Calculated properties

compound, case, method, remark, "infrared intensity (per cell, field normal to the surface) [km/mol]"
(101) surface of α-cristobalite SiO2 with 4.9 Q³ silanols/nm², "band of the Si-O stretch of OH bonded to Si (mixed with the bend of OH bonded to Si; motion of the slab's own bonds; 8 modes per cell) at the reacting site before the step O-H* + HfBr4 → O-HfBr3* + HBr, cell covering 1.6 square nanometres", PBEsol, not checked against measurements, 510